DFT results

## shorted metal-ferroelectric-metal structure of Pca2_1 Hf₀.₅Zr₀.₅O₂(001) with N-terminated TiN(111) as top and bottom electrodes, single-domain ordered alloy with 8 cation layers, abrupt contacts to rock-salt TiN strained to the film's lattice, zero of polarization at cubic fluorite, polarized away from the top contact, where 1/2 O is added per outermost cation
r²SCAN+rVV10 results
remark: not checked against measurements; an electrode reconstructed
normal component of the electric field within the film (negative if directed against the polarisation): 7.0 MV/cm

## shorted MIM capacitor with Ni(001) electrodes and a tetragonal (P42/nmc) ZrO₂(100) dielectric, 8 cation planes, film clamped to the polar phase's lattice, pseudocubic indices, fourfold axis in-plane along the polar phase's long axis, fcc Ni strained to the film, abrupt single-domain model
PBEsol on r²SCAN+rVV10 geometries results
remark: not checked against measurements
magnitude of the out-of-plane electric field in the film: 0.0 MV/cm